Simulation summary

With DFT (LDA), we obtain for a neutral Si vacancy in hexagonal diamond Si in P63/mmc (36-atom cell, from the pure elements) (remark: doubtful: it includes the strain energy of another functional's geometry) an E_f of 3.57 eV. Experiment gives Si (Fd-3m) a vacancy formation energy of 3.6 eV (error 0.2 eV).
Calculations on a neutral aluminum vacancy defect (Vac_Al) in fluorite-type Al2Cu (24-atom cell, Al-rich) with PET-MAD-S 1.6 (machine-learned potential) yield an E_f of 2.17 eV.
Calculations on a neutral native hydrogen interstitial (H_i) in LuSH in P4/nmm, No. 129 (24-atom cell, from the pure elements) with r2SCAN+D3(BJ) (remark: doubtful: the cell, or its vacuum, may be too small for this result) yield an E_f of 2.18 eV.
With MACE-MPA-0 (machine-learned potential), we obtain for a neutral Si vacancy (site 2 of 2) in α-Si3N4 in P31c (28-atom cell, Si-rich) an E_f of 11.50 eV.
Calculations on a neutral Zn-on-Cd antisite (site 3 of 3) in MgCd3Zn2O6 in P3m1 (48-atom cell, from the pure elements) with rVV10 (remark: doubtful: it includes the strain energy of another functional's geometry) yield an E_f of -1.33 eV.
With DFT (LDA), we obtain for a neutral platinum vacancy defect (Vac_Pt) in PtPdTe2Se2 in Pm, No. 6 (24-atom cell, from the pure elements) (remark: doubtful: it includes the strain energy of another functional's geometry) an E_f of 1.71 eV.
With MACE-MPA-0+D3(BJ) (machine-learned potential), we obtain for a neutral indium vacancy defect (Vac_In) (site 2 of 2) in In6GaAlN8 in P3m1, No. 156 (32-atom cell, from the pure elements) an E_f of 5.62 eV.
Calculations on a neutral carbon interstitial (C_i) in LiTiO2 in I41/amd, No. 141 (32-atom cell, from the pure elements) with DFT-PBE yield an E_f of 4.93 eV.